First-principles data

Compound; Case; Method; Remark; Result
gaseous Ga(CH3CH2O)F2; -; ωB97X-D3(BJ); -; electric dipole magnitude 2.64 D
C interstitial near the polar-face interfaces of SiO₂ on 4H-SiC, model 3; 3.6 Å into the 4H-SiC from interface 2, the C face, (000-1), of 4H-SiC against SiO2, bonded to 1 C + 3 Si at charge +2, bonded to 1 C + 3 Si at charge -2; HSE06; "one site in one model; includes a wider rearrangement of the stack; not converged with the cell's size; its depth differs with its charge; this method missed its lab check"; "optical transition level for charge -1 → -2 above EV of 4H-SiC 3.17 eV; reorganisation energy released in charge state -2 after vertical charge transition from -1 0.69 eV; optical transition level for charge -2 → -1 above EV of 4H-SiC 1.80 eV; reorganisation energy released in charge state -1 after vertical charge transition from -2 0.68 eV; configuration coordinate displacement ΔQ for the -1/-2 transition 2.2 amu^½ Å"
Ru(0001) with a quarter monolayer of atomic oxygen adsorbed at hcp hollows in a (2×2) arrangement; Br atom (bonded to Si) of intact adsorbed SiBr4, coverage = 0.99/nm2; RPBE ΔSCF on r2SCAN+rVV10 geometries; "not checked against measurements; at best metastable, as a reacted form is lower"; Br 3d5/2 BE shift (after adding the work function of the surface without adsorbates, reference: Br attached to Si in SiBr₄ vapor) -2.05 eV
Cl-elimination step cyclo[CH(SiCl₃)CHCHCHCH]* → cyclo[CH(SiCl₂)CHCHCHCH]* + Cl* on a Ti₅Si₃(0001) slab with Si/Ti termination; -; RPBE//rev-vdW-DF2; "not checked against measurements; the program warned about an electronic state"; reaction energy relative to isolated adsorbed species, without coadsorbate interactions -2.07 eV
rearranged F-bearing amorphous Al₂O₃ surface at an adsorbed HF coverage of 5.4 nm⁻²; removal of one surface atom as H2O(g), A = 1.11 nm² per surface cell; rev-vdW-DF2//r2SCAN+rVV10; "not checked against measurements; a rebuilt layer, which a real surface needn't reach; an upper bound; one patch of a glass that a learned potential made"; minimum removal energy over the sites sampled, any ligands coming from the surface 1.13 eV
the transition state of the gas-phase ligand exchange WH2Cp2 + TiCl4 → WHCp2Cl + TiHCl3; singlet path; ωB97X-D3(BJ); -; "absolute frequency of the imaginary mode 252 cm-1; W–Ti bond length (additional bond between the reactants) 3.51 Å; W–Ti Mayer BO (additional inter-reactant bond) 0.17; sum of Hirshfeld charges on the atoms of the first reactant 0.53 e"
TiI₄ on Al-terminated Al₃Ti(110) with 6.4 I atoms per nm² preadsorbed; lateral cell area: 1.4 nm²; rev-vdW-DF2; the layer has a lower arrangement that the search missed; Ti–I bond length in the adsorbate 2.55 Å
amorphous In-Ga-Zn oxide (In:Ga:Zn = 4:2:3); "O atom (bonded to 1 Ga and 2 Zn; 3.63 Å from the defect) at an O vacancy with one H 2.8 Å away (charge -1; as H on metal; the missing O was bonded to 3 In; the metals nearest to the vacant site are In at 1.9 Å, In at 2.0 Å, In at 2.5 Å, In at 3.1 Å and In at 3.2 Å)"; HSE06 on r2SCAN geometries; "such values missed their lab check; a learned potential made the glass; metals trap two of the electrons, and in HSE06 such forms are almost never as stable as charge +1"; ¹⁷O quadrupolar coupling constant C_Q 5.12 MHz
reconstructed clean m-HfO₂(001) surface, subsequently with O exchanged for 2 F (2.8 per nm²); recoil ejection of Hf from the surface, single MD trajectory, 17.24 eV outward normal recoil of Hf (4 Hf-O, 2 Hf-F surface bonds, depth 1.21 Å below the top atom), cell area 1.06 nm², 0 K; r2SCAN molecular dynamics; -; "potential energy change ΔV at 145.09 fs along the trajectory 11.37 eV; potential energy change ΔV at 188.08 fs along the trajectory 11.95 eV"
F-terminated Si₀.₅Ge₀.₅(100)-(2×1) with one F per dimer atom; "etch step (*Si)SiF3 + *Ge-F → *Si-*Ge + SiF4(g), where the two that stay were already bonded before the step (SiF4 leaving, with a neighbour's F; once the site has reacted with 2 F2), at the Si initially coordinated to three F (1.56, 1.58, 1.60 Å) and one Si (2.33 Å), cleavage of its 2.33 Å bond, 1.22 nm² surface cell"; HSE06-D3(BJ)//r2SCAN+rVV10; "r2SCAN+rVV10 missed its lab check on desorption; includes a rearrangement after desorption; may include the relief of strain in an etched pit; one random arrangement of the alloy"; energy required to desorb the volatile reaction product -0.09 eV
amorphous In-Ga-Zn oxide (In:Ga:Zn = 4:1:1); 102 O atoms, defect-free, quenched sample 7; r2SCAN; "not checked against measurements; a learned potential made the glass"; "initial-state contribution to the oxygen 1s binding-energy shift, averaged over the 13 sites bonded to 2 indium and 1 gallium atoms and referenced to the average of all oxygen sites -0.02 eV; mean initial-state O 1s BE of the 11 atoms with a first shell of 2 In, 1 Ga and 1 Zn minus that of all O atoms 0.24 eV; initial-state contribution to the oxygen 1s binding-energy shift, averaged over the 6 sites bonded to 2 indium and 1 zinc atoms and referenced to the average of all oxygen sites -0.21 eV; average initial-state chemical shift in O 1s binding energy for the 17 sites that are 3-fold coordinated by indium, referenced to the mean over all oxygen sites -0.33 eV; initial-state contribution to the oxygen 1s binding-energy shift, averaged over the 4 sites bonded to 3 indium and 1 gallium atoms and referenced to the average of all oxygen sites 0.30 eV; initial-state contribution to the oxygen 1s binding-energy shift, averaged over the 11 sites bonded to 3 indium and 1 zinc atoms and referenced to the average of all oxygen sites -0.01 eV"
gas-phase oxidative addition Rh(EtCp)(CO) + SiH2Cl2 → Rh(SiH2Cl)(EtCp)Cl(CO); -; collision theory for hard spheres 5 Å across; "not checked against measurements; no saddle was found, and the real rate may be far lower; may be far slower at low pressure"; "decadic logarithm of an upper limit on the reaction rate constant in cm³ per molecule per second at 100 °C in the high-pressure limit -9.6; decadic logarithm of an upper limit on the reaction rate constant in cm³ per molecule per second at 200 °C in the high-pressure limit -9.5; decadic logarithm of an upper limit on the reaction rate constant in cm³ per molecule per second at 300 °C in the high-pressure limit -9.5; decadic logarithm of an upper limit on the reaction rate constant in cm³ per molecule per second at 400 °C in the high-pressure limit -9.4"